an O vacancy with added H near the interface of amorphous HfO2 on amorphous InGaZnO4, 6.3 Å into the amorphous InGaZnO4 from interface 1 by HISS (remark: one site in one model; includes a wider rearrangement of the stack; the passivant doesn't stay bonded at the defect; its depth differs with its charge; not checked against measurements) → binding energy with respect to atomic H (positive = exothermic binding) at E_F = E_C of amorphous InGaZnO₄ 2.68 eV
hydroxylated α-Al2O3(0001), with 15.3 bridging OH per nm², C atom (in C10H14IrO4; bonded to 3 H and C; C-C 1.50 Å; one of 2 alike) of the adsorbed product of the step O-H* + Ir(acac)3 → O-Ir(acac)2* + Hacac, coverage 0.73 per nm² by r2SCAN ΔSCF on r2SCAN+rVV10 geometries (remark: its lab check passed, but had no case like this; the product may have lower forms) → C 1s core-level binding energy (CLBE, from the surface's pre-adsorption vacuum level, aligned to one measured peak) 289.45 eV
amorphous In-Ga-Zn oxide (In:Ga:Zn = 1:3:2), O atom (bonded to 1 In and 2 Ga at 1.79 to 2.17 Å), defect-free, quenched sample 8 by LAK on r2SCAN geometries (remark: such values missed their lab check; a learned potential made the glass; the sign means little, as η is near 1) → ¹⁷O quadrupole coupling constant (C_Q) -5.20 MHz
amorphous Ga-Zn oxide (Ga:Zn = 2:1), Ga atom (neighbours O at 1.83, 1.90, 2.00 and 2.00 Å; nearest metal Ga at 2.83 Å; 2.13 Å from the defect) at an O vacancy (charge +1; the missing O was bonded to 3 Ga; nearest metals Ga at 1.6 Å, Ga at 2.1 Å, Ga at 2.2 Å, Ga at 3.1 Å and Zn at 3.3 Å) by r2SCAN meta-GGA (remark: a learned potential made the glass; this form is never the stable one in HSE06) → site-projected s spin magnetisation (PAW sphere) 0.014 electrons, p component of the local spin magnetization in the PAW sphere 0.034 electrons, d-projected spin population within the atomic PAW sphere 0.014 electrons
dissociation step [Pd(HSO₄)(H₂O)₃]⁺ = [Pd(SO₄)(H₂O)₃] + H⁺ (aqueous), ligand, in any protonation state: sulfate by LC-ωPBE-D3(BJ)/SMD//B3LYP-D4 with no outer waters and a literature proton hydration energy (remark: the same calculation in ωB97M-V/SMD missed its lab check; the method's mean absolute error on like measurements is 4.1 log units) → pK_a at 25 °C -5.5
amorphous oxide with a metal composition of In:Ga:Zn = 2:1:3, O atom (bonded to 1 Ga and 3 Zn; 3.48 Å from the defect) at interstitial H (charge -1; as a hydroxyl; nearest metals Zn at 2.5 Å, Zn at 2.5 Å, In at 2.7 Å, Ga at 2.7 Å and Zn at 3.2 Å) by LAK on r2SCAN geometries (remark: such values missed their lab check; a learned potential made the glass; it may ionize in a larger cell; metals trap two of the electrons, and in HSE06 such forms are almost never as stable as charge +1) → ¹⁷O quadrupole coupling constant (C_Q) -1.73 MHz
bulk solid MnCl₂ (R-3m), etch reaction MnCl2(s) + CF3COOH(g) → MnCl(CF3COO)(g) + HCl(g) by ωB97M-V//r2SCAN+rVV10 (remark: only r2SCAN+rVV10 has a lab check's verdict) → net reaction energy per atom removed 2.63 eV
cubic boron nitride, Mn at the B position, charge -1, spin 5/2, about Td symmetry, nucleus: N with 3 B at 1.50 Å and 1 Mn at 1.86 Å, 1.86 Å from the atom with the most spin, mean of 4 alike by PBEsol on HSE06 geometries → isotropic part of the nitrogen-14 hyperfine tensor -0.85 MHz, dipolar hyperfine coupling T of ¹⁴N (A∥ = A_iso + 2T) 0.93 MHz, ¹⁴N nuclear quadrupole coupling constant -2.26 MHz, site spin magnetisation (Voronoi-cell integration) 0.121 electrons
O diffusion from a deeper to a shallower site at Si/Ti-terminated Ti₅Si₃(0001), 2.1 O/nm², subsurface (≤ 2.15 Å deep) → surface, most stable site of each by BEEF-vdW + harmonic transition-state theory on rescaled rev-vdW-DF2 geometries and vibrations (remark: not checked against measurements) → lg(k/s⁻¹) at 200 °C -2.2, lg(k/s⁻¹) at 300 °C 0.4, lg(k/s⁻¹) at 400 °C 2.2
amorphous Ga2O3, Ga atom (bonded to 5 O; 3.29 Å from the defect) at an O vacancy (charge 0; the missing O was bonded to 3 Ga; nearest metals Ga at 1.4 Å, Ga at 1.8 Å, Ga at 2.2 Å, Ga at 2.8 Å and Ga at 3.0 Å) by LAK on r2SCAN geometries (remark: such values missed their lab check; a learned potential made the glass; the sign means little, as η is near 1) → quadrupole interaction constant C_Q of the ⁷¹Ga nucleus -10.4 MHz
single Ga interstitial in densified amorphous SiO₂, charge state +2, ground-state site in each structural model, averaged over models by r2SCAN meta-GGA (remark: the glass is a bond-switching model) → Bader charge of Ga 1.42 e, net spin magnetization 1 μB
c-indium sesquioxide, Be at the In position, Be displaced from the C2 In site on relaxation, q = +3, without phonon-carrier scattering by r2SCAN + T-matrix and Boltzmann transport (remark: this method missed its lab check on dopants that give free carriers; the defect's scattering is probably a little low) → defect density threshold for 10% suppression of κ_ph at room temperature 2.8e+19 cm^-3, defect density threshold for 50% suppression of κ_ph at room temperature 4.8e+20 cm^-3
(001)-oriented anatase TiO₂ after surface hydroxylation (4.7 × 10¹⁴ terminal OH groups/cm²), surface Ti atom (bonded to 5 O, and to N of the adsorbate; 1.6 Å below the adsorbate-free surface's top heavy atom) beside intact adsorbed 1,2,4-triazole, surface coverage 0.78 nm⁻² by HSE06 ΔSCF on r2SCAN+rVV10 geometries (remark: the real surface's full reconstruction is left out; less sure for a transition metal in a compound) → ΔE_B(Ti 2p3/2) relative to the substrate line 0.00 eV
bond-switch-generated a-SiO₂ of normal density, one NO molecule, at one cell's bottleneck, in a ring of 7 Si and 7 O atoms, centred 2.37 Å from the nearest atom of the undisturbed glass, closest contact N to O 2.50 Å by r2SCAN on r2SCAN+rVV10 geometries (remark: not checked against measurements; the glass is a bond-switching model; the search can miss sites where the gas takes an electron or reacts; one of the path's saddles is unconfirmed, so the barrier may be too low) → activation energy for permeation, from the gas phase to the top of the easiest path through the glass 0.51 eV, diffusion energy barrier ΔE_diff (top of the easiest pathway through the glass, with the lowest-energy site as zero) 0.64 eV
Ru–ring bond cleavage in adsorbed Ru(cyclo[CCHCHCHCHCH]) on Ru(10-15), giving Ru* and cyclo[CCHCHCHCHCH]* by harmonic transition-state theory on RPBE//rev-vdW-DF2 (remark: an adsorbate's ring lies on the surface, and has nearly left its metal; no saddle, and the path may rise further) → base-10 logarithm of the forward reaction rate constant in s⁻¹ at 200 °C 9.1, base-10 logarithm of the forward reaction rate constant in s⁻¹ at 300 °C 9.7, base-10 logarithm of the forward reaction rate constant in s⁻¹ at 400 °C 10.1
diamond-cubic Ge (Fd-3m), Si on Ge's site next to Si on Ge's site, at the measured lattice, charge 0, D3d symmetry, local vibrational mode: the highest of 3, shared by the defect's Si and Si by HSE06 hybrid DFT → harmonic frequency calculated in the 64-atom host supercell with one k-point 461 cm⁻¹